{"formula": "Pd₅Pt", "sg": "Cmmm, #65", "xc": "r²SCAN", "min. optical phonon freq. at Γ (imag. as negative) [cm-1]": 113.9}
{"formula": "TiHf₂Se₃Te₃", "sg": "P3m1, #156", "xc": "HSE06+D3(BJ)", "near-Fermi-level density of states (DOS, window half-width ≈ 0.2 eV) [states/eV per atom]": 0.182}